DFT results

Ti4AgAu5 (Cmmm, #65) | MACE-MPA-0 (machine-learned potential) (remark: doubtful: the cell and its end members may not have kept one structure) | mixing energy relative to Ti2Au3 and Ti2Ag3 in the I4/mmm structure -6.676 meV/atom